DFT results

- tetragonal NaCdP (No. 129): the relaxation of a second structure type (r2SCAN) DFT band gap in the half-Heusler structure 0.54 eV